Crystal & Symmetry & Method & Calculated bandgap [eV] \\
\hline
Pt$_3$Ag$_3$Ga & P$\bar{6}$m2 & r2SCAN & 0.00 \\